{"compound": "orthorhombic Cu4In4S3Se5", "space_group": "Imm2, No. 44", "method": "B3LYP", "remark": "doubtful: it includes the strain energy of another functional's geometry", "CuInS2–CuInSe2 mixing energy (P-4m2 endmembers as reference) [meV/atom]": 7.037}